DFT results

ZrP2 [Pnma] by revPBE (remark: doubtful: it includes the strain energy of another functional's geometry) → formation enthalpy -0.9 eV/atom
chalcopyrite AgGaS<sub>2</sub> (1 1 0), film thickness 12.0 Å by r2SCAN meta-GGA → ionisation energy 6.2 eV
2H-WSSe [P63mc], sheet, 3 layers by PBE+D3(BJ) → effective mass of electrons 0.59 m0
W2Mo3 [Fmmm], (010) surface, 4.4 Å film by DFT (PBEsol) → DOS within ~0.2 eV of E<sub>F</sub> 1.082 states/eV per atom
BaSrTi2O6 [I4mm], neutral Ba vacancy, 40-atom cell by TPSS → cell spin magnetic moment 0.027 Bohr magnetons, largest atomic spin magnetic moment 0.052 Bohr magnetons
ordered HfS<sub>0.5</sub>SeTe<sub>0.5</sub> [P3m1], iodine replacing selenium (site 2 of 2), I doping level: 12.5% by PBE+D3(BJ) (remark: doubtful) → DOS within ~0.4 eV of E<sub>F</sub> 0.236 states/eV per atom
La2NiSnO6 [P21/c], (010) surface, 11.6 Å film by CHGNet 0.3.0 (machine-learned potential) → surface energy per unit area 0.8 J/m^2
Cu2AlGaO4 [P-3m1], Zn substituting for Cu, 1 in 8 by DFT (PBE) (remark: doubtful) → cell spin magnetic moment 0.500 Bohr magnetons, largest atomic spin magnetic moment 0.043 Bohr magnetons
Br1 Mo1 Te4 [P-1], chlorine replacing tellurium (site 3 of 4), 1 out of 16 by r2SCAN+rVV10 → largest atomic spin magnetic moment 0.397 Bohr magnetons
CdGeP<sub>2</sub> chalcopyrite by DFT (PBEsol) → formation enthalpy -0.1 eV/atom; vs experiment: formation enthalpy = -97.2 kJ/mol
C2 Ta1 Ti1 (1 1 0) [P4/mmm], film thickness 4.4 Å by r2SCAN meta-GGA → DOS within ~0.2 eV of E<sub>F</sub> 0.329 states/eV per atom
Si4 Ta1 Zr1 (1 1 0) [F222], film thickness 8.5 Å by DFT (PBEsol) → theoretical band gap 0.0 eV